Calculated properties

We ran SevenNet-0 (machine-learned potential) on Hf<sub>6</sub>CN<sub>2</sub> (P-31m, No. 162) (-1.5% (10-10) biaxial strain) and found that its volume is 15.6 Å³ per atom. We ran DFT-PBEsol on Ga<sub>5</sub>N<sub>4</sub>P (R3m, No. 160) and found that its volume is 12.9 Å³ per atom.